r2SCAN+rVV10 gives MnN2Se2 (space group P-3m1) ((0001) in-plane biaxial strain of -1.5%) a density of states within about 0.2 eV of the Fermi energy of 0.160 states/eV per atom, an electron spin polarization in an energy window around E_F of 87.30 %, a largest local spin magnetic moment μ_spin of 3.299 μB, a strain energy of 2.672 meV/atom and a direction-averaged in-plane stress σ_ip (positive for tension) of -1.039 GPa.
PBEsol gives InNi2Cu (space group I-4m2) a density of states within about 0.2 eV of the Fermi energy of 0.573 states/eV per atom and a mean carrier speed at the Fermi energy of 4.966 10⁵ m/s.
r2SCAN gives Pd2LaBaP2 (space group P-3m1) a density of states within about 0.2 eV of the Fermi energy of 0.244 states/eV per atom.
PBEsol gives Ag3Ta (space group P4/nmm) a density of states within about 0.2 eV of the Fermi energy of 0.442 states/eV per atom.
r2SCAN+rVV10 gives NiIr2W3 (space group P4/mmm) a density of states within about 0.2 eV of the Fermi energy of 0.613 states/eV per atom.
v2-sregTM predicts that EuCsTe2 (space group P63/mmc) (+1.2% uniaxial strain parallel to [0001]) has a density of states within about 0.2 eV of the Fermi energy of 1.103 states/eV per atom, an electron spin polarization in an energy window around E_F of 80.72 % and a largest local spin magnetic moment μ_spin of 6.282 μB.
PBEsol gives In2Mn (space group P4/mmm) a density of states within about 0.2 eV of the Fermi energy of 0.600 states/eV per atom, a mean carrier speed at the Fermi energy of 4.640 10⁵ m/s, an electron spin polarization in an energy window around E_F of -21.63 %, a Hill shear modulus of 47.82 GPa, a Hill-averaged Young's modulus of 119.4 GPa and an elastic tensor component C11 of 156.9 GPa.
r2SCAN+rVV10 gives ZnCoZr2 (space group P4/mmm) (lattice parameters set to Ti2CoZn values) a density of states within about 0.2 eV of the Fermi energy of 0.682 states/eV per atom and a mean carrier speed at the Fermi energy of 3.565 10⁵ m/s.
PBEsol gives HgPb4Se4Te (space group I4mm) a density of states within about 0.2 eV of the Fermi energy of 0.097 states/eV per atom.
BLYP gives Ga5Al3Ca2 (space group Amm2) ((010) in-plane biaxial strain of +1%) a density of states within about 0.2 eV of the Fermi energy of 0.226 states/eV per atom.
WC gives Rh2MnGa (space group P4/mmm) a density of states within about 0.2 eV of the Fermi energy of 0.485 states/eV per atom, an electron spin polarization in an energy window around E_F of 65.71 %, a largest local spin magnetic moment μ_spin of 3.350 μB, an E_MCA (positive: easy axis, negative: easy plane) of 0.054 meV/atom, a K_u of 0.653 MJ/m³ and an element-resolved orbital moment for the most magnetic element of 0.038 μB.
LDA gives CuAgSe6 (space group C2/m) a density of states within about 0.2 eV of the Fermi energy of 0.352 states/eV per atom.